{"compound": "CsNa2P", "space_group": "No. 225", "method": "HSE06", "atomic volume [Å3/atom]": 27.2}
{"compound": "Si3Y", "space_group": "No. 221", "method": "GAM", "ΔH_f [eV/atom]": -0.45}
{"compound": "BiCaCs", "space_group": "No. 129", "system": "3 GPa", "method": "PBEsol", "bulk modulus [GPa]": 30}
{"compound": "BrCsO3U", "space_group": "No. 11", "method": "r2SCAN", "atomic volume [Å3/atom]": 24.4}
{"compound": "CaO10V4", "space_group": "No. 25", "system": "spin-unpolarized", "method": "HLE17", "near-Fermi-level density of states (DOS, window half-width ≈ 0.4 eV) [states/eV per atom]": 0.430}
{"compound": "Mn5WZr4", "space_group": "No. 123", "system": "constrained to the Ti4WMn5 lattice", "method": "PBEsol", "remark": "doubtful", "largest local magnetic moment (spin contribution) [Bohr magnetons]": 0.431}
{"compound": "VS2", "space_group": "P-6m2", "system": "on the lattice of MoS2", "method": "LDA", "magnetization M [μB per atom]": 0.08}
{"compound": "AuCo2Sn", "space_group": "No. 123", "system": "(100) biaxial strain, ε = -1%", "method": "PBEsol", "near-Fermi-level density of states (DOS, window half-width ≈ 0.2 eV) [states/eV per atom]": 0.799, "Fermi velocity averaged over the Fermi surface [10⁵ m/s]": 2.090, "degree of spin polarisation around E_F [%]": -62.35, "largest local magnetic moment (spin contribution) [Bohr magnetons]": 0.658, "E_strain [meV atom⁻¹]": 2.695, "⟨σ_∥⟩ (tension positive) [GPa]": -3.171}
{"compound": "zinc germanium phosphide (ZnGeP2)", "space_group": "No. 39", "method": "HSE06", "strong-absorption onset (α = 10 μm⁻¹) [eV]": 2.735, "optical reflectance for 589 nm light [%]": 30.65, "real refractive index (589 nm)": 3.475, "extinction coefficient at 589 nm": 0.128, "real refractive index (193 nm)": 2.187, "extinction coefficient at 193 nm": 2.634, "measured": "ZnGeP2 (chalcopyrite, I-42d): refractive index = 3.09"}
{"compound": "Al7P4Sb3", "space_group": "No. 146", "method": "PET-OMat-S (machine-learned potential)", "atomic volume [Å3/atom]": 24.4}
{"compound": "Hg2PbTe4Zn", "space_group": "No. 160", "method": "HSE06", "near-Fermi-level density of states (DOS, window half-width ≈ 0.2 eV) [states/eV per atom]": 0.264}
{"compound": "ordered Mg0.25Cd0.75Se", "space_group": "No. 12", "method": "optPBE-vdW", "remark": "doubtful: the gap is so narrow that the bands may be crossed or inverted", "calculated electronic band gap [eV]": 0.07}